{"compound": "Si diffusion along the Σ5 (001) twist grain boundary in bcc Mo", "method": "PBEsol", "remark": "the same calculation in r2SCAN missed its lab check", "segregation energy from the energetically most favorable site in bulk molybdenum (negative if exothermic) [eV]": -0.80}